Compound	Space group	System	Functional	Remark	Result	measured
monoclinic C	C2/m	-	PBEsol	-	hole effective mass (harmonic mean over directions) 0.528 m₀	C (diamond, Fd-3m): hole mass = 0.75 m_e (300 K, density-of-states)
rhombohedral SnCdCl₆	R3̄	-	PBEsol	doubtful	hole effective mass (harmonic mean over directions) 2.055 m₀	-
CaTiO3	P4/mbm	-	r2SCAN	-	hole effective mass (harmonic mean over directions) 1.134 m₀; median photon energy hν for optical transitions 6.270 eV	-
triclinic C₅H₆N₂O₅	P1̄	biaxially strained by -1.2% in the (001) plane	r2SCAN+rVV10	-	hole effective mass (harmonic mean over directions) 2.173 m₀	-
triclinic GaBi₂SbTe₆	P1	-	HSE06	doubtful	hole effective mass (harmonic mean over directions) 0.233 m₀	-
orthorhombic GaAl₄NP₄	Imm2	+2% strain along the [001] axis, no transverse cell relaxation	TASK	-	hole effective mass (harmonic mean over directions) 0.433 m₀	-
triclinic Cd₂AuAg₃O₈	P1̄	-3.6% biaxial strain parallel to (010), zero out-of-plane strain	PBEsol	doubtful	hole effective mass (harmonic mean over directions) 3.666 m₀	-
monoclinic ordered AlP₀.₁₂₅As₀.₃₇₅Sb₀.₅	C2	uniaxial strain ∥ [010]: +1.5%	optB88-vdW	-	hole effective mass (harmonic mean over directions) 0.227 m₀	-